Computed values

- an O vacancy with added F near the interface of amorphous SiO2 on amorphous InGaZnO4, 0.7 Å into the amorphous InGaZnO4 from interface 2: hybrid DFT (HSE06) (remark: one site in one model; a lower structure may be missing; includes a wider rearrangement of the stack; not checked against measurements) E<sub>bind</sub> (> 0 if bound) relative to interstitial F 3.8 Å into amorphous SiO<sub>2</sub>, E<sub>F</sub> at VBM (a-InGaZnO<sub>4</sub>) 0.77 eV